## monoclinic HfO<sub>2</sub>, Te<sub>O</sub>, on the O site with 3 Hf neighbours at a mean 2.08 Å, net spin 0 μB at charge 0 and 1 μB at charge -1
DD-r2SCAN results
offset ΔQ of the potential energy curve minima for charge states 0 and -1: 2.82 amu^½ Å
largest atomic displacement between the 0 and -1 charge states: 0.19 angstrom